Simulation summary

CaCoGe$_2$ (space group Cmcm); r²SCAN; E$_{form}$: -0.41 eV per atom
Ga$_2$In$_2$Mg$_3$ (space group P$\bar{1}$); r²SCAN; single-crystal elastic constant C44: 14.9 GPa; single-crystal elastic constant C55: 14.9 GPa; single-crystal elastic constant C66: 16.8 GPa; single-crystal elastic constant C14: 3.7 GPa; single-crystal elastic constant C15: -7.7 GPa; single-crystal elastic constant C16: -0.6 GPa
Hf$_2$MnRu (space group P4/mmm); r²SCAN; mean atomic volume: 16.9 A^3/atom
Ru$_2$Si$_4$Y$_3$ (space group C2/m); r²SCAN; average QTAIM atomic volume of Y: 15.2 Å3; average QTAIM atomic volume of Ru: 21.7 Å3; average QTAIM atomic volume of Si: 19.9 Å3